DFT results

As3PSiSnZn2 in P1 by HISS+SOC → computed energy gap 2.00 eV
Hf2ZnN in P63/mmc, at 4.5 GPa by r2SCAN → computed energy gap 0.00 eV
Al3Bi2Ga3P4 in Pmm2, constrained to the Ga3Al3P4Sb2 lattice by rSCAN → computed energy gap 0.52 eV
MgNaO2Rb in C2/c, under an applied pressure of 5 GPa by HSE06 → computed energy gap 4.71 eV
Na3S2Se2Ta in Fmm2 by r2SCAN → computed energy gap 2.21 eV
HfSe2Te2Ti in Pm, biaxial ε∥ = +1%, (100) plane by r2SCAN+D3(BJ) → computed energy gap 0.00 eV
InTi2W in P4/mmm, under uniaxial strain of +2% in the [110] direction by PBEsol+DMFT → computed energy gap 0.00 eV
CuHg2GaSe4 in I-4, +1.5% shear strain between [110] and [001] by HSE06 → computed energy gap 0.44 eV
Ni6Ga4AlIn in I4/mmm by PBEsol → computed energy gap 0.00 eV
AuBaNaTe2 in P2/c by optPBE-vdW → computed energy gap 1.79 eV
ordered AgCl0.75Br0.25 in I-42m, +1.5% strain along [001], no Poisson relaxation by r2SCAN → computed energy gap 1.63 eV
O6PPbPt in P312, constrained to the PtPbAsO6 lattice by r2SCAN+rVV10 → computed energy gap 0.00 eV
Nowotny–Juza lithium zinc arsenide by GLLB-SC → computed energy gap 1.21 eV; vs observed: band gap 1.5 eV (direct)
C2SiTi in P-4m2 by GW (G₀W₀@PBEsol) → computed energy gap 0.80 eV
Al5Cd in P-1 by AM05 → computed energy gap 0.00 eV
F6InNaRb2 in I4/m, (110)-plane biaxial strain: +3.6%, cell clamped out of plane by HISS+SOC → computed energy gap 8.62 eV
ordered Si0.75Ge0.25 in Fm-3m by HSE03 → computed energy gap 0.00 eV
CsNaO4Os in I-4 by DSH → computed energy gap 5.10 eV
Al2B6N5P3 in P3m1, -1.5% biaxial strain in the (0001) plane by PBE0 → computed energy gap 1.37 eV
HgPb2Se6Sn3 in C2/m, under uniaxial strain of -1% in the [010] direction by ωB97X → computed energy gap 4.33 eV
S2Se2TeZr in P-1 by LDA → computed energy gap 0.45 eV
BaN8OSi6 in Imm2, biaxial ε∥ = -1.2%, (001) plane by r2SCAN → computed energy gap 4.81 eV
AsF5Rb2 in I4mm by DD-PBE0 → computed energy gap 9.25 eV
NaYIn2Br6 in R3, +5.4% shear strain between [0001] and [11-20] by r2SCAN → computed energy gap 3.68 eV